triclinic GaAuClBr3 (P1, no. 1); DD-r2SCANH; calculated energy gap 4.97 eV
rhombohedral Hf3TiS6Se2 (R-3m, no. 166); HSE06; photon energy at which the absorption coefficient reaches 10 μm⁻¹ 2.170 eV; optical reflectivity at a wavelength of 589 nm 32.69 %; refractive index at a wavelength of 589 nm 3.625; extinction coefficient κ (λ = 589 nm) 0.392; refractive index at a wavelength of 193 nm 2.211; extinction coefficient κ (λ = 193 nm) 1.823